Simulation summary

Li4C2PN3 (#38) by LDA (remark: doubtful: it includes the strain energy of another functional's geometry) -> energy of mixing from Li2CN2 and Li2CP2 in the I4/mmm structure 54.21 meV/atom